Simulation summary

crystal & space group & case & functional & remark & result \\
\hline
(110) ordered W₀.₅Mo₀.₅Si₂ surface & P4/mmm, tetragonal & film 6.8 angstroms in thickness & r2SCAN meta-GGA & - & electron work function 4.24 eV \\
Sn₄Ge₇Si & P3m1, trigonal & neutral silicon-on-germanium antisite defect (Si(Ge)) (site 7 of 7), 36-atom host supercell & DFT (PBEsol) & - & electronic DOS in a window of about ±0.4 eV centered on the Fermi energy 0.152 states/eV per atom \\
(101̄0) NiAs-type platinum monobismuthide surface & P6₃/mmc, hexagonal & film 11.3 angstroms in thickness & DFT (PBEsol) & - & average nearest-neighbor distance 2.779 Å; z_max − z_min of the slab's atomic positions 9.732 Å; separation of the closest pair of atoms 2.732 Å \\
ordered W₀.₅Mo₀.₅N & I4mm, tetragonal & - & PET-OMat-S (machine-learned potential) & - & min. optical phonon freq. at Γ (imag. as negative) 90.91 cm-1 \\
AlBN₂ & - & (11-20) film, approximately 8 Å thick, {110} in cubic notation, with antimony replacing the outermost aluminum & DFT (PBEsol) & - & average nearest-neighbor distance 1.615 Å; distance between the outermost atomic planes 8.161 Å; substituent–host NN distance in the slab 2.043 Å \\
PbSnI4 & P2/m & sheet, 2 layers & PBE+D3(BJ) & - & calculated smallest direct gap 2.195 eV \\
wurtzite beryllium telluride & P6₃mc, hexagonal & - & SevenNet-0 (machine-learned potential) & - & enthalpy of formation -0.39 eV/atom \\
pyrite-type palladium diselenide & - & - & r2SCAN meta-GGA & doubtful: it includes the strain energy of another functional's geometry & enthalpy of formation -0.25 eV/atom \\